Simulation summary

PBEsol (partly with r²SCAN force constants) + T-matrix and Boltzmann transport gives the point defect Na<sub>i</sub> in diamond (carbon) ([defect] = 1×10²⁰ cm⁻³, q = -1, ignoring scattering from mobile carriers) (remark: the same calculation in r2SCAN missed its lab check on dopants that give free carriers; from a small supercell, whose images affect the defect strongly) a mean phonon-defect scattering rate (4 THz) of 2.5 ns⁻¹, a mean phonon-defect scattering rate (6 THz) of 29 ns⁻¹, a mean phonon-defect scattering rate (8 THz) of 360 ns⁻¹, a mean phonon-defect scattering rate (12 THz) of 200 ns⁻¹, a mean phonon-defect scattering rate (16 THz) of 200 ns⁻¹ and a mean phonon-defect scattering rate (24 THz) of 210 ns⁻¹.

PBEsol (partly with r²SCAN force constants) + T-matrix and Boltzmann transport gives Co on Ge's site in diamond-cubic Ge in Fd-3m (neutral, 1 unpaired electron, 1e20 defects/cm³) (remark: the same calculation in r2SCAN missed its lab check; leaves out scattering by the defect's spin or reorientation; from a small supercell, whose images affect the defect strongly; the host's gap nearly or wholly closes in this functional; sensitive to a small gap between the defect's levels) a mean phonon-defect scattering rate (0.5 THz) of 0.18 ns⁻¹, a mean phonon-defect scattering rate (1 THz) of 3.9 ns⁻¹, a mean phonon-defect scattering rate (1.5 THz) of 60 ns⁻¹, a mean phonon-defect scattering rate (2 THz) of 65 ns⁻¹, a mean phonon-defect scattering rate (3 THz) of 71 ns⁻¹ and a mean phonon-defect scattering rate (4 THz) of 7.0 ns⁻¹.

PBEsol (partly with r²SCAN force constants) + T-matrix and Boltzmann transport predicts that the point defect La<sub>Ga</sub> in rhombohedral ZnInGaO<sub>4</sub> (indium gallium zinc oxide) in R3m (ordered structure, neutral charge state, defect concentration 1×10²⁰ cm⁻³) (remark: the same calculation in r2SCAN missed its lab check; the real, disordered material conducts heat much less well) has a mean phonon-defect scattering rate (1 THz) of 0.66 ns⁻¹ and a mean phonon-defect scattering rate (1.5 THz) of 9.9 ns⁻¹.

HSE06 (partly with r²SCAN force constants) + T-matrix and Boltzmann transport gives the point defect Ni<sub>Hf</sub> in monoclinic hafnium oxide (defect conc. 1E20/cm3, q = -2, 2 unpaired e⁻, excl. free-carrier scattering) (remark: the same calculation in r2SCAN missed its lab check on dopants that give free carriers; the defect's scattering is probably a little low; leaves out scattering by the defect's spin or reorientation; the host's anharmonic force constants fit less well than usual) a mean phonon-defect scattering rate (1.5 THz) of 3.9 ns⁻¹, a mean phonon-defect scattering rate (2 THz) of 14 ns⁻¹, a mean phonon-defect scattering rate (3 THz) of 56 ns⁻¹, a mean phonon-defect scattering rate (4 THz) of 65 ns⁻¹, a mean phonon-defect scattering rate (6 THz) of 61 ns⁻¹ and a mean phonon-defect scattering rate (8 THz) of 84 ns⁻¹.

r²SCAN + T-matrix and Boltzmann transport gives the point defect Mo<sub>Zn</sub> in ZnO (zinc oxide) (charge state +3, 1 unpaired electron, free-carrier scattering neglected, defect concentration 1 × 10²⁰ cm⁻³) (remark: this method missed its lab check on dopants that give free carriers; the defect's scattering is probably a little low; leaves out scattering by the defect's spin or reorientation; the longest shear waves are probably too slow) a mean phonon-defect scattering rate (0.5 THz) of 0.17 ns⁻¹ and a mean phonon-defect scattering rate (1 THz) of 4.1 ns⁻¹.

PBEsol (partly with r²SCAN force constants) + T-matrix and Boltzmann transport gives a substitutional vanadium impurity at the Al site in alpha-alumina (neutral defect with 2 unpaired electrons, concentration 1 × 10²⁰ cm⁻³) (remark: the same calculation in r2SCAN missed its lab check; leaves out scattering by the defect's spin or reorientation; sensitive to a small gap between the defect's levels) a mean phonon-defect scattering rate (2 THz) of 0.21 ns⁻¹, a mean phonon-defect scattering rate (3 THz) of 1.2 ns⁻¹, a mean phonon-defect scattering rate (4 THz) of 4.8 ns⁻¹, a mean phonon-defect scattering rate (6 THz) of 59 ns⁻¹, a mean phonon-defect scattering rate (8 THz) of 76 ns⁻¹ and a mean phonon-defect scattering rate (12 THz) of 67 ns⁻¹.

HSE06 (partly with r²SCAN force constants) + T-matrix and Boltzmann transport gives the point defect Ta<sub>i</sub> in GaN (gallium nitride) ([defect] = 1×10²⁰ cm⁻³, q = +3, ignoring scattering from mobile carriers) (remark: the same calculation in r2SCAN missed its lab check on dopants that give free carriers; the defect's scattering is probably a little low; rough, as a distortion around the defect is nearly unstable) a mean phonon-defect scattering rate (1 THz) of 220 ns⁻¹, a mean phonon-defect scattering rate (1.5 THz) of 13 ns⁻¹, a mean phonon-defect scattering rate (2 THz) of 14 ns⁻¹, a mean phonon-defect scattering rate (3 THz) of 130 ns⁻¹, a mean phonon-defect scattering rate (4 THz) of 180 ns⁻¹ and a mean phonon-defect scattering rate (6 THz) of 150 ns⁻¹.

r²SCAN + T-matrix and Boltzmann transport gives Nb on Si's site in 4H-SiC in P63mc (4H polytype, quasi-cubic (k) Si site, neutral, 1 unpaired electron, 1e20 defects/cm³) (remark: this method missed its lab check; leaves out scattering by the defect's spin or reorientation; rough, as its electronic state depends on the k-points; the force constants are rough) a mean phonon-defect scattering rate (2 THz) of 1.4 ns⁻¹, a mean phonon-defect scattering rate (3 THz) of 45 ns⁻¹, a mean phonon-defect scattering rate (4 THz) of 270 ns⁻¹, a mean phonon-defect scattering rate (6 THz) of 130 ns⁻¹, a mean phonon-defect scattering rate (8 THz) of 97 ns⁻¹ and a mean phonon-defect scattering rate (12 THz) of 84 ns⁻¹.

PBEsol (partly with r²SCAN force constants) + T-matrix and Boltzmann transport gives the point defect B<sub>In</sub> in bixbyite indium oxide (C2-symmetric In site, q = +3, 1 unpaired electron(s), off-centre B, no free-carrier scattering, 1×10²⁰ cm⁻³) (remark: the same calculation in r2SCAN missed its lab check on dopants that give free carriers; the defect's scattering is probably a little low; leaves out scattering by the defect's spin or reorientation; rough, as an atom is too loosely held to be harmonic) a mean phonon-defect scattering rate (0.5 THz) of 0.25 ns⁻¹, a mean phonon-defect scattering rate (1 THz) of 4.3 ns⁻¹, a mean phonon-defect scattering rate (1.5 THz) of 39 ns⁻¹, a mean phonon-defect scattering rate (2 THz) of 100 ns⁻¹, a mean phonon-defect scattering rate (3 THz) of 150 ns⁻¹ and a mean phonon-defect scattering rate (4 THz) of 140 ns⁻¹.

r²SCAN + T-matrix and Boltzmann transport predicts that the point defect Al<sub>i</sub> in zinc-blende boron phosphide in F-43m (charge state +2, 1 unpaired electron, free-carrier scattering neglected, defect concentration 1 × 10²⁰ cm⁻³) (remark: this method missed its lab check on dopants that give free carriers; leaves out scattering by the defect's spin or reorientation; the force constants are rough; sensitive to a small gap between the defect's levels) has a mean phonon-defect scattering rate (1.5 THz) of 0.056 ns⁻¹, a mean phonon-defect scattering rate (2 THz) of 0.19 ns⁻¹, a mean phonon-defect scattering rate (3 THz) of 1.1 ns⁻¹, a mean phonon-defect scattering rate (4 THz) of 4.9 ns⁻¹, a mean phonon-defect scattering rate (6 THz) of 70 ns⁻¹ and a mean phonon-defect scattering rate (8 THz) of 130 ns⁻¹.

HSE06 (partly with r²SCAN force constants) + T-matrix and Boltzmann transport predicts that the point defect Zn<sub>Si</sub> in β-silicon nitride (neutral defect with 2 unpaired electrons, concentration 1 × 10²⁰ cm⁻³) (remark: the same calculation in r2SCAN missed its lab check; leaves out scattering by the defect's spin or reorientation; this method makes the pure crystal's conductivity far too high; the force constants are rough) has a mean phonon-defect scattering rate (2 THz) of 3.6 ns⁻¹, a mean phonon-defect scattering rate (3 THz) of 77 ns⁻¹, a mean phonon-defect scattering rate (4 THz) of 310 ns⁻¹, a mean phonon-defect scattering rate (6 THz) of 210 ns⁻¹, a mean phonon-defect scattering rate (8 THz) of 200 ns⁻¹ and a mean phonon-defect scattering rate (12 THz) of 170 ns⁻¹.

HSE06 (partly with r²SCAN force constants) + T-matrix and Boltzmann transport predicts that the point defect Co<sub>i</sub> in cubic boron arsenide in F-43m (defect conc. 1E20/cm3, q = +1, 2 unpaired e⁻, excl. free-carrier scattering) (remark: the same calculation in r2SCAN missed its lab check on dopants that give free carriers; leaves out scattering by the defect's spin or reorientation; from a small supercell, whose images affect the defect strongly) has a mean phonon-defect scattering rate (1.5 THz) of 0.22 ns⁻¹, a mean phonon-defect scattering rate (2 THz) of 0.79 ns⁻¹, a mean phonon-defect scattering rate (3 THz) of 6.2 ns⁻¹, a mean phonon-defect scattering rate (4 THz) of 45 ns⁻¹, a mean phonon-defect scattering rate (6 THz) of 88 ns⁻¹ and a mean phonon-defect scattering rate (8 THz) of 60 ns⁻¹.

HSE06 (partly with r²SCAN force constants) + T-matrix and Boltzmann transport predicts that the point defect Fe<sub>Ga</sub> in β-gallium oxide (octahedrally coordinated Ga site, +1 charge state, spin with 2 unpaired electrons, without carrier scattering, 1e20 cm⁻³ defects) (remark: the same calculation in r2SCAN missed its lab check on dopants that give free carriers; the defect's scattering is probably a little low; leaves out scattering by the defect's spin or reorientation; the change in the bonds probably reaches beyond the atoms calculated; the longest shear waves are probably too slow) has a mean phonon-defect scattering rate (1 THz) of 0.072 ns⁻¹.

PBEsol (partly with r²SCAN force constants) + T-matrix and Boltzmann transport predicts that the point defect H<sub>i</sub> in ZnSe (zinc selenide) ([defect] = 1×10²⁰ cm⁻³, q = +1, ignoring scattering from mobile carriers) (remark: the same calculation in r2SCAN missed its lab check on dopants that give free carriers; the defect's scattering is probably a little low; rough, as an atom is too loosely held to be harmonic) has a mean phonon-defect scattering rate (0.5 THz) of 0.67 ns⁻¹, a mean phonon-defect scattering rate (1 THz) of 46 ns⁻¹, a mean phonon-defect scattering rate (1.5 THz) of 59 ns⁻¹, a mean phonon-defect scattering rate (2 THz) of 44 ns⁻¹ and a mean phonon-defect scattering rate (3 THz) of 26 ns⁻¹.

PBEsol (partly with r²SCAN force constants) + T-matrix and Boltzmann transport gives the point defect Br<sub>Si</sub> in Si (silicon) (charge state +2, 1 unpaired electron, free-carrier scattering neglected, defect concentration 1 × 10²⁰ cm⁻³) (remark: the same calculation in r2SCAN missed its lab check on dopants that give free carriers; leaves out scattering by the defect's spin or reorientation; from a small supercell, whose images affect the defect strongly) a mean phonon-defect scattering rate (1 THz) of 0.75 ns⁻¹, a mean phonon-defect scattering rate (1.5 THz) of 5.8 ns⁻¹, a mean phonon-defect scattering rate (2 THz) of 200 ns⁻¹, a mean phonon-defect scattering rate (3 THz) of 160 ns⁻¹, a mean phonon-defect scattering rate (4 THz) of 150 ns⁻¹ and a mean phonon-defect scattering rate (6 THz) of 100 ns⁻¹.

r²SCAN + T-matrix and Boltzmann transport predicts that the point defect Ni<sub>Al</sub> in AlAs (aluminum arsenide) (neutral defect with 3 unpaired electrons, concentration 1 × 10²⁰ cm⁻³) (remark: this method missed its lab check; leaves out scattering by the defect's spin or reorientation) has a mean phonon-defect scattering rate (0.5 THz) of 0.0092 ns⁻¹, a mean phonon-defect scattering rate (1 THz) of 0.15 ns⁻¹, a mean phonon-defect scattering rate (1.5 THz) of 0.83 ns⁻¹, a mean phonon-defect scattering rate (2 THz) of 3.9 ns⁻¹, a mean phonon-defect scattering rate (3 THz) of 35 ns⁻¹ and a mean phonon-defect scattering rate (4 THz) of 38 ns⁻¹.

HSE06 (partly with r²SCAN force constants) + T-matrix and Boltzmann transport predicts that the point defect Ag<sub>Al</sub> in AlN (aluminum nitride) (defect conc. 1E20/cm3, q = +1, 3 unpaired e⁻, excl. free-carrier scattering) (remark: the same calculation in r2SCAN missed its lab check on dopants that give free carriers; the defect's scattering is probably a little low; leaves out scattering by the defect's spin or reorientation; from a small supercell, whose images affect the defect strongly) has a mean phonon-defect scattering rate (2 THz) of 4.1 ns⁻¹, a mean phonon-defect scattering rate (3 THz) of 230 ns⁻¹, a mean phonon-defect scattering rate (4 THz) of 180 ns⁻¹, a mean phonon-defect scattering rate (6 THz) of 64 ns⁻¹, a mean phonon-defect scattering rate (8 THz) of 110 ns⁻¹ and a mean phonon-defect scattering rate (12 THz) of 150 ns⁻¹.

r²SCAN + T-matrix and Boltzmann transport gives the point defect K<sub>In</sub> in InP (indium phosphide) (1×10²⁰ cm⁻³ defects in the -2 charge state, K displaced from the lattice site on relaxation, without phonon–carrier scattering) (remark: this method missed its lab check on dopants that give free carriers; the defect's scattering is probably a little low) a mean phonon-defect scattering rate (0.5 THz) of 0.31 ns⁻¹, a mean phonon-defect scattering rate (1 THz) of 11 ns⁻¹, a mean phonon-defect scattering rate (1.5 THz) of 130 ns⁻¹, a mean phonon-defect scattering rate (2 THz) of 77 ns⁻¹ and a mean phonon-defect scattering rate (3 THz) of 64 ns⁻¹.

HSE06 (partly with r²SCAN force constants) + T-matrix and Boltzmann transport predicts that the point defect B<sub>i</sub> in InAs (indium arsenide) ([defect] = 1×10²⁰ cm⁻³, q = +1, ignoring scattering from mobile carriers) (remark: the same calculation in r2SCAN missed its lab check on dopants that give free carriers; the defect's scattering is probably a little low; from a small supercell, whose images affect the defect strongly) has a mean phonon-defect scattering rate (0.5 THz) of 0.20 ns⁻¹, a mean phonon-defect scattering rate (1 THz) of 22 ns⁻¹, a mean phonon-defect scattering rate (1.5 THz) of 56 ns⁻¹ and a mean phonon-defect scattering rate (2 THz) of 44 ns⁻¹.

PBEsol (partly with r²SCAN force constants) + T-matrix and Boltzmann transport predicts that the point defect Ni<sub>i</sub> in B3 aluminum phosphide (neutral point defects, number density 1·10²⁰ cm⁻³) (remark: the same calculation in r2SCAN missed its lab check) has a mean phonon-defect scattering rate (1 THz) of 0.48 ns⁻¹, a mean phonon-defect scattering rate (1.5 THz) of 18 ns⁻¹, a mean phonon-defect scattering rate (2 THz) of 130 ns⁻¹, a mean phonon-defect scattering rate (3 THz) of 42 ns⁻¹, a mean phonon-defect scattering rate (4 THz) of 80 ns⁻¹ and a mean phonon-defect scattering rate (6 THz) of 48 ns⁻¹.